[PET-OMAD-S (machine-learned potential)] (110)-oriented Ga₃RhSc₄ surface in P4/mmm, 11.6 Å thin film: γ_surf = 1.35 J/m^2
[EAM (force field)] (0001)-oriented Ag₆Al surface in R3̄, 4.7 Å thin film: γ_surf = 0.93 J/m^2